crystal; case; theory; remark; initial-state O 1s core-level binding energy shift relative to the O average in the defect-free film [eV]; initial-state O 1s core-level shift (CLS) from the same atom's binding energy in the pristine structure [eV]
a-InGaZnO4; "O atom (bonded to 1 In and 2 Ga; 2.90 Å from the defect) at an O vacancy holding one H (charge +1; as H on metal; the missing O was bonded to 3 In and 1 Ga; nearest metals In at 2.2 Å, Ga at 2.3 Å, In at 2.3 Å, In at 2.7 Å and Ga at 3.6 Å)"; r²SCAN; "not checked against measurements; a learned potential made the glass; without the cell's charged background, about 0.2 eV higher per unit of positive charge; with the core hole its sign may differ"; 0.12; -0.03